When Zr3Nb3Ir2 [R32] is calculated with r2SCAN+rVV10, the calculated energy band gap is 0.00 eV. We ran HSE06 on rhombohedral In2Ga3P4Sb [R3m, #160] and found that its calculated energy band gap is 0.36 eV. When rhombohedral CaCdSe2 [R-3m, #166] is calculated with EV93 (remark: doubtful), the hole effective mass (harmonic mean over directions) is 0.499 m_e. We ran PBEsol on cubic LiAg3TiS4 [P-43m, #215] and found that its electron effective mass m* is 1.69 m_e. We ran AM05 on A15 V3Sn and found that its density of states within about 0.4 eV of the Fermi energy is 1.380 states/eV per atom. We ran r2SCAN on CsClF2 [C2/m] (remark: doubtful) and found that its hole effective mass (harmonic mean over directions) is 6.385 m_e. We ran r2SCAN on hexagonal FrScS2 [P6_3/mmc, #194] (on the lattice of FrScSe2) (remark: without LO-TO splitting) and found that its top zone-centre optical mode is 320 cm-1. We ran AM05 on orthorhombic ZrSi2CGe2 [Imm2, #44] (-1.5% biaxial strain in the (100) plane) and found that its density of states within about 0.2 eV of the Fermi energy is 0.332 states/eV per atom. When orthorhombic GaAl3N3P [Amm2, #38] (at 3 GPa) is calculated with HSE06, the calculated energy band gap is 0.39 eV. When TiNb2AlC2 [P3m1] is calculated with PET-OMat-S (machine-learned potential), the elastic stiffness c44 is 132.0 GPa, the Poisson's ratio (Voigt–Reuss–Hill average) is 0.226, the speed of sound (longitudinal, polycrystalline) is 7.573 km/s, the speed of sound (shear waves, polycrystal) is 4.505 km/s and the Debye temperature derived from elastic moduli is 625.3 K. We ran r2SCAN on tetragonal CrPt2Pd [P4/mmm, #123] and found that its lattice parameter a is 3.893 Å, its c-axis length is 3.887 Å, its crystal density is 15.46 g/cc, its mean nearest-neighbour (NN) spacing is 2.751 Å and its average distance from Pd to its 12 nearest neighbors is 2.752 Å. When monoclinic AlPSeS2 [C2/m, #12] is calculated with r2SCAN+D3(BJ), the average distance from Se to its 2 nearest neighbors is 2.407 Å and the average distance from S to its 2 nearest neighbors is 2.254 Å. When trigonal Mg2SnS3 [P-3m1, #164] is calculated with PET-OMAD-S (machine-learned potential), the bulk modulus B is 70 GPa. We ran HSE03 on cubic Nb6RuAu [Pm-3, #200] and found that its calculated energy band gap is 0.00 eV. We ran PBEsol on tetragonal LaHg3Al [I4mm, #107] (+1% biaxial strain in the (001) plane, other dimensions held) and found that its density of states within about 0.2 eV of the Fermi energy is 0.428 states/eV per atom, its E_strain is 2.252 meV/atom and its direction-averaged in-plane stress σ_ip (positive for tension) is 1.504 GPa. When HfGaAl [Imma] is calculated with SG4, the cell volume per atom is 16.6 Å³/atom. We ran r2SCAN on Ga2Al5As4Sb3 [R3m] and found that its cell volume per atom is 25.5 Å³/atom. We ran DD-PBE0 on brownmillerite Sr2In2O5 [Ima2] (-2.4% biaxial strain in the (100) plane) and found that its calculated E_g^dir is 2.992 eV. When orthorhombic Ti2VMoN2 [Imm2, #44] (-3% uniaxial strain along [001]) is calculated with optPBE-vdW, the density of states within about 0.2 eV of the Fermi energy is 0.793 states/eV per atom, the E_strain is 6.097 meV/atom and the uniaxial stress σ (positive in tension) is -4.976 GPa. We ran PET-OMat-S (machine-learned potential) on NiAs-type PtSn [P63/mmc] (+1.5% biaxial strain in the (0001) plane, other dimensions held) (remark: without LO-TO splitting) and found that its top zone-centre optical mode is 175 cm-1. We ran PBEsol on tetragonal CaZr2Ir2 [I4/mmm, #139] (-1.5% biaxial strain in the (001) plane) and found that its density of states within about 0.2 eV of the Fermi energy is 0.668 states/eV per atom, its E_strain is 4.822 meV/atom and its direction-averaged in-plane stress σ_ip (positive for tension) is -2.503 GPa. We ran TASK on tetragonal Ti2CuPd5 [I4/mmm, #139] (-1.2% biaxial strain in the (001) plane) and found that its density of states within about 0.2 eV of the Fermi energy is 0.650 states/eV per atom, its degree of spin polarisation around E_F is 90.45 % and its maximum local spin moment is 0.648 μB. When InGaNAs [R3m] (-2% biaxial strain in the (0001) plane) is calculated with PBEsol, the min. optical phonon freq. at Γ (imag. as negative) is 28.92 cm-1. When cubic Fe2InGe [Fm-3m, #225] is calculated with SevenNet-0 (machine-learned potential) (remark: not the ground state; without LO-TO splitting), the top zone-centre optical mode is 171 cm-1. When InGa2Te2Se [Cm] is calculated with r2SCAN+D3(BJ), the lattice parameter a is 17.44 Å, the unit-cell edge length b is 4.069 Å, the c-axis length is 10.98 Å, the crystal density is 5.311 g/cc, the mean nearest-neighbour (NN) spacing is 2.563 Å and the lattice angle β of the conventional cell is 109.1 deg. We ran SevenNet-0 (machine-learned potential) on cubic LaN [I-43m, #217] and found that its ΔH_f is -1.22 eV atom⁻¹. When LaN (Fm-3m) is measured, the formation enthalpy is -72 kcal/mol (298 K). We ran PBEsol on monoclinic NaLiCa2AsP [Pm, #6] (2 + 2 superlattice) (remark: doubtful) and found that its electron effective mass m* is 0.63 m_e. When hexagonal RuAg3 [P-6m2, #187] is calculated with PBEsol (remark: doubtful), the ⟨v_F⟩ is 4.434 10⁵ m/s and the maximum local spin moment is 0.561 μB. We ran optB88-vdW on cubic IrPtAl2 [Fm-3m, #225] and found that its cell volume per atom is 14.5 Å³/atom. We ran HISS on triclinic MgZnSeS [P1, #1] (on the lattice of MgCdSeS) and found that its calculated energy band gap is 2.88 eV. We ran HSE06 on orthorhombic Bi4Se3O4 [Amm2, #38] (-2.4% biaxial strain in the (010) plane) (remark: without LO-TO splitting) and found that its top zone-centre optical mode is 436 cm-1. When rhombohedral CdB2TiO6 [R-3, #148] is calculated with revPBE0, the elastic stiffness c33 is 159.8 GPa, the elastic stiffness c44 is 41.90 GPa, the Poisson's ratio (Voigt–Reuss–Hill average) is 0.304, the speed of sound (longitudinal, polycrystalline) is 7.144 km/s, the speed of sound (shear waves, polycrystal) is 3.794 km/s and the Debye temperature derived from elastic moduli is 580.4 K.